DFT results

B2NP (100) (P-4m2), 13.0 Å slab | DFT-r2SCAN | average distance from each atom to its closest neighbor 1.697 Å | slab thickness between the outermost nuclei 12.24 Å | shortest interatomic contact 1.501 Å
Co2Ge, (100) film, about 7 Å thick, with Ir for the outermost Co | DFT-PBEsol | average distance from each atom to its closest neighbor 2.329 Å | height difference Δz between the highest and lowest atoms 6.709 Å | shortest interatomic distance between a substituted site and the remainder of the film 2.411 Å
SrAg2GeS4 (010) (Pmn2_1), 13.0 Å slab | DFT-HSE06 | average distance from each atom to its closest neighbor 2.374 Å | slab thickness between the outermost nuclei 11.16 Å | shortest interatomic contact 2.196 Å
Cu2Ru3O8 (100) (C2/m), 14.1 Å slab | DFT-r2SCAN | average distance from each atom to its closest neighbor 1.932 Å | slab thickness between the outermost nuclei 12.65 Å | shortest interatomic contact 1.827 Å
AgCd2AlO4 (100) (I-42m), 10.1 Å slab | DFT-HSE06 | average distance from each atom to its closest neighbor 1.914 Å | slab thickness between the outermost nuclei 9.444 Å | shortest interatomic contact 1.728 Å
Zr6MoRh (100) (I4/mmm), 11.6 Å slab | DFT-r2SCAN | average distance from each atom to its closest neighbor 2.832 Å | slab thickness between the outermost nuclei 9.286 Å | shortest interatomic contact 2.698 Å
Rh2In2Sn (100) (P4/mbm), 7.1 Å slab | DFT-r2SCAN | average distance from each atom to its closest neighbor 2.647 Å | slab thickness between the outermost nuclei 5.646 Å | shortest interatomic contact 2.616 Å
RbLiCdS2 (010) (C2/m), 6.3 Å slab | DFT-HSE06 | average distance from each atom to its closest neighbor 2.554 Å | slab thickness between the outermost nuclei 4.633 Å | shortest interatomic contact 2.287 Å
BaPtGa (P4/nmm), (100) surface, 11.6 Å film | DFT-r2SCAN | average distance from each atom to its closest neighbor 2.784 Å | slab thickness between the outermost nuclei 9.571 Å | shortest interatomic contact 2.480 Å
Y5ZrN6 (C2/m), (010) surface, 5.1 Å film | DFT-r2SCAN | average distance from each atom to its closest neighbor 2.306 Å | slab thickness between the outermost nuclei 3.304 Å | shortest interatomic contact 2.217 Å
Hf3RhPd2Al3, (10-10) film, about 12 Å thick (on the ordered crystal's own axes), with Pt for the outermost Pd | DFT-PBEsol | average distance from each atom to its closest neighbor 2.604 Å | height difference Δz between the highest and lowest atoms 10.58 Å | shortest interatomic distance between a substituted site and the remainder of the film 2.608 Å
Co2Sb3 (11-20) (R-3c), 9.6 Å slab | DFT-r2SCAN | average distance from each atom to its closest neighbor 2.443 Å | slab thickness between the outermost nuclei 8.526 Å | shortest interatomic contact 2.401 Å
Hf2Ta3VC6 (100) (C2/m), 14.1 Å slab | DFT-r2SCAN | average distance from each atom to its closest neighbor 2.154 Å | slab thickness between the outermost nuclei 12.57 Å | shortest interatomic contact 2.006 Å
SrNbO3 (R-3c), (11-20) surface, 11.4 Å film | DFT-r2SCAN | average distance from each atom to its closest neighbor 2.091 Å | slab thickness between the outermost nuclei 10.50 Å | shortest interatomic contact 1.877 Å
Ca2BiSb (R3m), (11-20) surface, 9.8 Å film | DFT-r2SCAN | average distance from each atom to its closest neighbor 3.083 Å | slab thickness between the outermost nuclei 7.632 Å | shortest interatomic contact 2.994 Å
Co2Pd6Ni (Fmmm), (100) surface, 3.8 Å film | DFT-PBEsol | average distance from each atom to its closest neighbor 2.428 Å | slab thickness between the outermost nuclei 1.952 Å | shortest interatomic contact 2.360 Å
SrRuOsO6 (P312), (11-20) surface, 5.3 Å film | DFT-PBEsol | average distance from each atom to its closest neighbor 1.883 Å | slab thickness between the outermost nuclei 4.530 Å | shortest interatomic contact 1.749 Å
Ti3Mo2Pt (010) (Cmmm), 13.2 Å slab | DFT-r2SCAN | average distance from each atom to its closest neighbor 2.658 Å | slab thickness between the outermost nuclei 11.11 Å | shortest interatomic contact 2.615 Å
rutile-type SiO2 (101), 9.0 Å slab | DFT-HSE06 | average distance from each atom to its closest neighbor 1.673 Å | slab thickness between the outermost nuclei 8.394 Å | shortest interatomic contact 1.616 Å
CaAuAs (11-20) (P6_3mc), 6.6 Å slab | DFT-PBEsol | average distance from each atom to its closest neighbor 2.699 Å | slab thickness between the outermost nuclei 5.609 Å | shortest interatomic contact 2.508 Å
TaMo6 (11-20) (R-3), 5.9 Å slab | DFT-r2SCAN | average distance from each atom to its closest neighbor 2.606 Å | slab thickness between the outermost nuclei 4.815 Å | shortest interatomic contact 2.601 Å
zinc-blende BePo (110), 6.2 Å slab | DFT-HSE06 | average distance from each atom to its closest neighbor 2.482 Å | slab thickness between the outermost nuclei 4.452 Å | shortest interatomic contact 2.467 Å
TaMo2 (110) (P4/mmm), 6.7 Å slab | DFT-r2SCAN | average distance from each atom to its closest neighbor 2.705 Å | slab thickness between the outermost nuclei 4.513 Å | shortest interatomic contact 2.638 Å
V2IrTe6 (010) (C2/m), 5.9 Å slab | DFT-PBEsol | average distance from each atom to its closest neighbor 2.509 Å | slab thickness between the outermost nuclei 4.127 Å | shortest interatomic contact 2.258 Å